Calculated properties

Compound & Symmetry & Case & Method & Remark & Result \\
\hline
trigonal SrCa₅Zn₄Ga₂ & P3m1, No. 156 & - & MACE-MPA-0 (machine-learned potential) & - & compression modulus 30 GPa \\
hexagonal CaLaPt₄Sn₂ & P6̄m2, No. 187 & substitutional lead impurity at the tin site (Pb_Sn), 1 out of 8 & HSE06 & doubtful: it includes the strain energy of another functional's geometry & ΔE_sub 0.9 eV \\
orthorhombic AcBr₂I(001) surface & Cmcm, No. 63 & slab thickness = 9.5 Å & PBEsol & - & surface formation energy 0.2 J m⁻² \\
hexagonal ZrRh₃Ge₂(101̄0) surface & P6₃/mmc, No. 194 & slab thickness = 3.7 Å & r²SCAN & - & avg. NN distance rNN 2.490 angstrom; film thickness measured between the outermost atomic centers 2.337 angstrom; shortest interatomic distance d_min 2.397 angstrom \\
monoclinic Ta₃WS₇Se & Cm, No. 8 & substitutional chlorine impurity at the sulfur site (Cl_S) (site 2 of 7), 1 out of 21 & r²SCAN+D3(BJ) & - & lattice parameter along the a axis 5.710 angstrom; unit-cell edge length b 3.297 angstrom; unit cell dimension c 24.68 angstrom; average bond length at the dopant site (3 nearest neighbors) 2.538 angstrom; ΔV_atom/V_atom 0.024 % \\
orthorhombic Ta₂CoIrGe₂ & Cmm2, No. 35 & - & HSE06 & doubtful: it includes the strain energy of another functional's geometry & ΔEf -0.2 eV/atom \\
hexagonal Mg₃CuAl₃Ge₂ & P6̄2m, No. 189 & - & HSE06 & - & density of states within about 0.4 eV of the Fermi energy 0.232 states/eV per atom \\
monoclinic Mg₂ZrO₄ & C2/m, No. 12 & - & rigid-ion Morse (force field) & - & atomic volume 13 Å³ per atom \\
monoclinic Ag₂Cu₃In & Cm, No. 8 & - & SevenNet-l3i5 (machine-learned potential) & - & compression modulus 101 GPa \\
LaIr₄Ge₆ & - & thin film exposing the (001) face, ~9 Å thick, indexed on the ordered crystal's axes, outermost Ge replaced by Pb & HSE06 & - & workfunction 4.1 eV \\
YScAs2O8 & I-4m2 & neutral As-on-Sc antisite, 48-atom cell & HSE06 & - & average outward movement of the atoms coordinating the defect site 0.059 angstrom; maximum atomic displacement in the host lattice 0.200 angstrom \\
hexagonal Th₇Te₁₂ & P6̄, No. 174 & neutral tellurium vacancy (V_Te) (site 3 of 4), supercell of 38 atoms, under tellurium-rich conditions & r²SCAN & - & defect formation enthalpy ΔHf 3.2 eV \\
Nb2Ru3In & P4/mmm & - & PBEsol & - & ΔEf -0.2 eV/atom \\
cubic AcOH(110) surface & F4̄3m, No. 216 & slab thickness = 10.3 Å & MACE-MPA-0 (machine-learned potential) & - & surface formation energy 0.6 J m⁻² \\
monoclinic InGaAl₄Se₆ & Cm, No. 8 & - & r²SCAN+D3(BJ) & - & theoretical VBM–CBM gap 2.0 eV \\
monoclinic Cd₄HgS₄Se & Cm, No. 8 & - & PBEsol & - & ΔEf -0.5 eV/atom \\